{"formula": "Ag₁₆Ca₆N", "sg": "#229", "case": "neutral Cᵢ, pure-element reservoirs, 46-atom supercell", "xc": "DFT (PBEsol)", "formation energy [eV]": 1.08}
{"formula": "Pd3AuSn2Sb6", "sg": "R-3", "xc": "vdW-DF-cx", "density of states within about 0.4 eV of the Fermi level [states/eV per atom]": 0.445}
{"formula": "(110) S₂SeZn₃ surface", "sg": "#36", "case": "11.3 Å slab", "xc": "hybrid DFT (HSE06)", "surface energy [J/m2]": 0.38}
{"formula": "Rh4CuNiAl6", "sg": "C2/m", "xc": "HISS", "calculated band gap [eV]": 0.00}
{"formula": "O₆SnV₂", "sg": "#8", "xc": "hybrid DFT (HSE06)", "formation energy [eV/atom]": -2.20}
{"formula": "Ga₂InLaPt", "sg": "#129", "case": "neutral Pt_{La}, pure-element reservoirs, 30-atom supercell", "xc": "hybrid DFT (HSE06)", "remark": "doubtful: it includes the strain energy of another functional's geometry", "formation energy [eV]": 3.95}
{"formula": "(010) AuBaBiSe₃ surface", "sg": "#11", "case": "8.5 Å slab", "xc": "DFT (PBEsol)", "remark": "doubtful: the cells may differ in a second way, such as a distortion that only some of them made, so their differences needn't come from the stated change", "calculated smallest direct gap [eV]": 1.306}
{"formula": "(110) HfPdTaTi surface", "sg": "#99", "case": "6.8 Å slab", "xc": "DFT (r2SCAN)", "density of states within about 0.2 eV of the Fermi level [states/eV per atom]": 1.128}
{"formula": "LaPt₄Zn", "sg": "#65", "case": "Cu_{Zn}, substituted fraction x = 1/6", "xc": "hybrid DFT (HSE06)", "remark": "doubtful: it includes the strain energy of another functional's geometry", "substitution energy [eV]": 0.90}
{"formula": "(100) Pd₃Se surface", "sg": "#63", "case": "7.7 Å slab", "xc": "hybrid DFT (HSE06)", "remark": "doubtful: it includes the strain energy of another functional's geometry", "surface energy [J/m2]": 1.20}
{"formula": "AgBa₂O₃", "sg": "#71", "case": "Pb_{Ag}, 20% Pb doping", "xc": "r2SCAN+rVV10", "density of states within about 0.4 eV of the Fermi level [states/eV per atom]": 0.122}
{"formula": "CeCuOTe", "sg": "#129", "xc": "DFT (r2SCAN)", "density of states within about 0.4 eV of the Fermi level [states/eV per atom]": 0.768, "spin polarisation near the Fermi level [%]": 98.17, "largest spin moment on one atom [μB]": 0.960}
{"formula": "CuMgRhSn", "sg": "#216", "xc": "hybrid DFT (HSE06)", "density of states within about 0.4 eV of the Fermi level [states/eV per atom]": 0.321}
{"formula": "ordered Cd₀.₈Zn₀.₂S₀.₈Te₀.₂", "sg": "#5", "xc": "DFT (PBEsol)", "hole mass (harmonic mean over directions) [m_e]": 0.513}
{"formula": "Hf₃Mn₂S₈", "sg": "#12", "xc": "DFT (r2SCAN)", "hole mass (harmonic mean over directions) [m_e]": 0.565, "largest spin moment on one atom [μB]": 4.386}
{"formula": "alpha-MoB2", "sg": "P6/mmm", "xc": "DFT (PBEsol)", "density of states within about 0.4 eV of the Fermi level [states/eV per atom]": 0.497}
{"formula": "Sc5Ru4Rh", "sg": "P4/mmm", "case": "(110) surface, 6.7 Å film", "xc": "hybrid DFT (HSE06)", "work function [eV]": 4.20}
{"formula": "AuCu₂Sn₃", "sg": "#167", "case": "neutral V_{Sn}, pure-element reservoirs, 24-atom supercell", "xc": "DFT (r2SCAN)", "formation energy [eV]": 1.34}
{"formula": "Al₂CoFe", "sg": "#51", "xc": "DFT (r2SCAN)", "density of states within about 0.4 eV of the Fermi level [states/eV per atom]": 0.584, "spin polarisation near the Fermi level [%]": -59.75, "largest spin moment on one atom [μB]": 0.828}
{"formula": "AgAuPtZn", "sg": "#99", "case": "Ni_{Pt}, substituted fraction x = 1/8", "xc": "r2SCAN+rVV10", "density of states within about 0.4 eV of the Fermi level [states/eV per atom]": 0.285}
{"formula": "PbSeTeZn", "case": "Tl_{Pb} in a sheet, substituted fraction x = 1/9", "xc": "DFT (PBEsol)", "substitution energy [eV]": 0.64}
{"formula": "(001) CrHf₂N₃ surface", "sg": "#71", "case": "18.4 Å slab", "xc": "hybrid DFT (HSE06)", "calculated band gap [eV]": 0.00}
{"formula": "(11-20) Ga₂SrYZn₂ surface", "sg": "#164", "case": "4.4 Å slab", "xc": "HISS", "remark": "doubtful", "density of states within about 0.2 eV of the Fermi level [states/eV per atom]": 0.493}
{"formula": "(100) K₂O₄OsRb surface", "sg": "#119", "case": "12.7 Å slab", "xc": "DFT (r2SCAN)", "mean distance to the nearest neighbour [Å]": 2.163, "distance between the film's outermost nuclei [Å]": 11.57, "shortest distance between two atoms [Å]": 1.787}
{"formula": "Cu₄W", "sg": "#6", "case": "neutral Oᵢ, 30-site supercell, μ_Cu at the Cu-rich limit", "xc": "hybrid DFT (HSE06)", "remark": "doubtful: it includes the strain energy of another functional's geometry", "formation energy [eV]": -2.24}
{"formula": "(110) CoCu₂Ni₃ surface", "sg": "#99", "case": "5.2 Å slab", "xc": "DFT (r2SCAN)", "remark": "doubtful", "density of states within about 0.2 eV of the Fermi level [states/eV per atom]": 0.764, "spin polarisation near the Fermi level [%]": -72.49}
{"formula": "In₃Ir", "sg": "#63", "case": "neutral V_{Ir}, 24-site supercell, μ_In at the In-rich limit", "xc": "DFT (PBEsol)", "formation energy [eV]": 0.28}
{"formula": "AuBa₂GeIr", "sg": "#129", "xc": "DFT (PBEsol)", "lattice constant a [Å]": 4.345, "lattice constant c [Å]": 15.87, "density [g/cm³]": 8.165, "mean distance to the nearest neighbour [Å]": 2.914, "shortest distance between two atoms [Å]": 2.506}
{"formula": "MnAl6", "sg": "Cmcm", "case": "Li substituting for Mn, 1 in 4", "xc": "r2SCAN+rVV10", "substitution energy [eV]": 1.66}
{"formula": "Al₃Pt₂", "sg": "#164", "case": "As_{Pt}, substituted fraction x = 1/18", "xc": "DFT (r2SCAN)", "substitution energy [eV]": 3.58}
{"formula": "Al₈CaMg₃", "sg": "#156", "case": "neutral V_{Al} (site 4 of 4), simulation box of 36 atoms", "xc": "DFT (r2SCAN)", "density of states within about 0.4 eV of the Fermi level [states/eV per atom]": 0.419}
{"formula": "Bi₄Hf₅", "sg": "#87", "xc": "DFT (r2SCAN)", "volume [Å³/atom]": 26.2}